Computed values

Formula, Symmetry, System, Functional, Remark, Result
"vacancy-compensated Al-doped Hf0.75Zr0.25O2 (monoclinic, P21/c) with 12.5% Al on cation sites and 3.12% vacancies on O sites", -, "σ = 0, single SQS configuration, Hf21Zr7Al4O62", r2SCAN+rVV10, -, effective coordination number of O 3.2; mean bond length of O 2.080 Å
Au3Hf, "Pmmn, No. 59", "DFT-r2SCAN optimised structure, a0 < c0 < b0", r2SCAN+SOC, -, ballistic conductance per area (across the (111) plane) 0.486 ×10¹⁵ S/m²
IrH(PF3)2 adsorbed on Al/Ir-terminated IrAl(110), -, -, rev-vdW-DF2, -, net Bader charge on the adsorbate -0.54 e; work function change on adsorption (one adsorbate per 1.02 nm²) 0.19 eV; highest harmonic wavenumber of the adsorbate 1601 cm-1
InP (F-43m) with Se on 3.7% of the P sites (7.3×10²⁰ cm⁻³), -, "periodic array of neutral dopants, at the undoped r2SCAN+rVV10 lattice, no spin-orbit coupling", DFT (r2SCAN), the same calculation in HSE06 missed its lab check, computed change in the band gap on doping (between the host-like band edges) -0.037 eV
the gas-phase dissociation VO(NH2) → V(NH2) + O, -, -, ωB97M-V//ωB97X-D3(BJ), "not checked against measurements; unsure, as CCSD(T) disagrees", bond dissociation energy at 0 K 6.16 eV
isolated Mo adatom on W(110) with 25% Si in the top layer, -, -, DFT (PBEsol), not checked against measurements; the added element's arrangement is assumed, hopping diffusion barrier in the easiest direction 1.192 eV; barrier for exchange with a surface atom 0.626 eV
rhombohedral Bi2Te3, R-3m, interstitial Cl, r2SCAN+rVV10, -, "distance from the Cl atom to its nearest neighbour, Te (charge +1) 2.59 Å"
wz-AlN with a cation-site Sc concentration of 8.33%, -, "(0001) monodomain film, in-plane biaxial strain -3%, a single quasi-random Al44Sc4N48 configuration", r2SCAN+rVV10, -, clamped-ion piezoelectric constant e33 -0.63 C/m²; internal-strain part of the piezoelectric constant e33 1.73 C/m²; clamped-ion elastic constant C33 505 GPa
gas-phase reaction Ni(CO)3 → Ni(CO)2 + CO, -, -, ωB97M(2)//PBE0-D3(BJ), this method missed its lab check, bond dissociation enthalpy at 298 K 165.5 kJ/mol
amorphous In-Ga-Zn oxide (In:Ga:Zn = 1:1:2), -, "O atom (bonded to 1 In, 1 Ga and 1 Zn; 2.63 Å from the defect) at interstitial H (charge -1; as H on metal; nearest metals Zn at 1.7 Å, Ga at 1.7 Å, Zn at 2.9 Å, Zn at 3.0 Å and In at 3.3 Å)", DFT (r2SCAN), such values missed their lab check; a learned potential made the glass; usually not the lowest form at this charge; includes a lasting rearrangement of the glass, quadrupole coupling C_Q of ¹⁷O 4.63 MHz; field-gradient asymmetry η 0.61
amorphous TiO2 with 4.1 OH per nm², -, "reaction O-H* + HfCpCl3 → O-Hf(C5H5)Cl2* + HCl (HfCpCl3 = trichloro(cyclopentadienyl)hafnium), 1.46 nm² cell", rev-vdW-DF2//r2SCAN+rVV10, not checked against measurements; one patch of a glass that a learned potential made, reaction energy (from the separated reactants to the adsorbed products) -1.05 eV; reaction energy (from the separated reactants to the separated products) -0.61 eV; desorption energy of the gaseous product 0.43 eV
aqueous oxidation of the Si-Si bond of SiF-Si across the dimer of a nine-atom cage cut from Si(100) and capped with H (a cluster model of silicon) by peracetic acid, -, "extra explicit H2O: 3, etchant: 1 mol/L, reaction type: multistep oxidation", ωB97M-V/SMD//B3LYP-D4, this method missed its lab check, gas-phase electronic part of the Gibbs energy barrier at 25 °C 85.8 kJ/mol; continuum solvation part of the Gibbs energy barrier at 25 °C -70.7 kJ/mol; zero-point part of the Gibbs energy barrier at 25 °C -2.1 kJ/mol; thermal enthalpy part of the Gibbs energy barrier at 25 °C 0.2 kJ/mol; entropic (-TΔS) part of the Gibbs energy barrier at 25 °C 56.8 kJ/mol
heavily aluminum-doped In2O3 (Ia-3) with 6.25% indium-site substitution (1.9×10²¹ cm⁻³), -, "charge-neutral periodic doping, site bonded to 6 oxygen atoms, cell fixed to the undoped r2SCAN lattice, dopant site symmetry -3, no spin-orbit interaction", DFT (r2SCAN), "not checked against measurements; another form is close in energy, and other methods may prefer it", shift of the valence band edge on doping (aligned at the host's cores) 0.042 eV; spectral weight kept by the valence band edge 88 %; share of the valence band edge on Al 0.1 %; shift of the conduction band edge on doping (aligned at the host's cores) 0.056 eV; spectral weight kept by the conduction band edge 100 %; share of the conduction band edge on Al 1.5 %
Cu2MgLa, "P63/mmc, No. 194", structure optimized with r2SCAN, DFT (PBEsol), -, mean Fermi velocity 4.72 ×10⁵ m/s
methylated amorphous SiO2 with 2.8 × 10¹⁴ Si-CH3/cm² and 1.4 × 10¹⁴ OH/cm² (SiOCH model), -, "reaction O-H* + RuCp2 → O-Ru(C5H5)* + CpH (RuCp2 = bis(cyclopentadienyl)ruthenium), 1.45 nm² surface unit cell, gas-phase pressure of 10 Pa", transition-state theory on HSE06-D3(BJ)//r2SCAN+rVV10, r2SCAN+rVV10 missed its lab check on sticking probabilities; a lower path may exist; one patch of a glass that a learned potential made; the slab may have a lower form, "log10 of the net rate per site in s⁻¹, ignoring competing reactions (150 °C) -19.6; log10 of the net rate per site in s⁻¹, ignoring competing reactions (250 °C) -15.0; log10 of the net rate per site in s⁻¹, ignoring competing reactions (350 °C) -12.1; log10 of the net rate per site in s⁻¹, ignoring competing reactions (450 °C) -10.2"
Si–O bond cleavage in Si(OSiH3)2(OH)-OSiH3 (a cluster model of SiO2) by F⁻ in aqueous solution, -, "3 extra explicit H2O, [etchant] = 1 M, associative pathway", r2SCAN-D4/SMD//B3LYP-D4, this method missed its lab check, "Gibbs energy of the reactant complex relative to the separated reactants (25 °C) 12.8 kJ/mol; Gibbs energy of the first transition state relative to the separated reactants (Si-F forms, 25 °C) 29.8 kJ/mol; Gibbs energy of the intermediate relative to the separated reactants (adduct, 25 °C) 19.8 kJ/mol; Gibbs energy of the second transition state relative to the separated reactants (Si-O breaks, 25 °C) 64.8 kJ/mol; Gibbs energy of the product complex relative to the separated reactants (25 °C) 23.0 kJ/mol"
amorphous InGaZnO4 of low density (5.53 g/cm³), -, "24 Zn atoms, defect-free, quenched sample 3", LAK on r2SCAN geometries, such values missed their lab check; a learned potential made the glass, mean size of the quadrupole coupling C_Q of ⁶⁷Zn (over all) 27.2 MHz; mean size of the quadrupole coupling C_Q of ⁶⁷Zn (over the 3 bonded to 3 O) 53.2 MHz; mean size of the quadrupole coupling C_Q of ⁶⁷Zn (over the 17 bonded to 4 O) 24.0 MHz; mean size of the quadrupole coupling C_Q of ⁶⁷Zn (over the 4 bonded to 5 O) 21.2 MHz
the gas-phase dissociative electron attachment e⁻ + InH2F → InHF⁻ + H, -, -, B2GP-PLYP-D3(BJ)//ωB97X-D3(BJ), not checked against measurements, thermochemical threshold energy at 0 K 0.86 eV
the reaction cyclo[CH(O)CH2CHCHCHCH]* → cyclo[CCHCH2CH(O)CHCH]* + H* on Ru(10-15), -, -, RPBE//rev-vdW-DF2, not checked against measurements, reaction energy (each species adsorbed separately) 0.34 eV
β-Si3N4(0001) surface with 6.0 OH groups and 6.0 NH groups per nm², -, "etch step (*N)2(*NH)SiF + HF(g) + HF(g) → (*N)2SiF2···*NH2 + HF(g) (HF adding across the Si-N back bond (to *NH), with a second HF as the proton's relay), A_cell = 1.50 nm²", HSE06-D3(BJ)//r2SCAN+rVV10 with a CCSD(T) cluster correction, "not checked against measurements; the surface is metastable, as it has a lower form", "co-adsorption energy of both molecules before reaction (negative if bound) -0.95 eV; reaction energy (from the separated reactants to the separated products) 0.38 eV; reaction energy (from the separated reactants to the adsorbed products, before desorption) -0.16 eV; desorption energy of the gaseous product 0.55 eV"
Ge(001)-(2×1) with no spectator adsorbates around the reaction site, -, "reaction BH2* → BH* + H* (decomposition of an adsorbed fragment; the group's H moves to a surface Ge atom that is bonded to its site, and its B atom bonds to a surface Ge atom that is bonded to its site) at neighbouring atoms of two dimers in one row (Ge-BH2 and Ge-H), in-plane supercell area 2.56 nm²", r2SCAN+rVV10, this method missed its lab check on barriers; other bonds change too; the surface rearranged as it relaxed, activation barrier (from the start of the path) 1.38 eV; reverse barrier 0.58 eV
Mo, Im-3m, "solute Ag on the (110) surface, unreconstructed, with the step along [1-11], on the vicinal (5 4 -1) surface with terraces 11.5 Å wide, one Ag per 8.1 Å of step", DFT (PBEsol), not checked against measurements, "binding energy to the step (from its best terrace site to its best step site, positive if it gathers at steps) 0.45 eV; change in the step energy per length (on moving the Ag from the terrace to the step) -55 meV/Å; log10 of the ratio of its best step site's occupancy to its best terrace site's (dilute Boltzmann estimate at 25 °C) 7.6; log10 of the ratio of its best step site's occupancy to its best terrace site's (dilute Boltzmann estimate at 200 °C) 4.8; log10 of the ratio of its best step site's occupancy to its best terrace site's (dilute Boltzmann estimate at 400 °C) 3.4"
aqueous [Co(C4H2O4)(H2O)5], -, "octahedral, quartet, ligand bound by 1 carboxyl O; ligand, in any protonation state: maleate", ωB97M-V/SMD//B3LYP-D4 with 12 explicit outer waters, -, total intrinsic atomic orbital charge on the outer waters 0.04 e
tantalum nitride, "P-6m2, No. 187", "vacancy-mediated Ru diffusion, substituting for N, as a complex with a vacant N site", DFT (r2SCAN), not checked against measurements; may not be converged with the cell's size, solute-vacancy binding energy (positive if they attract) 2.47 eV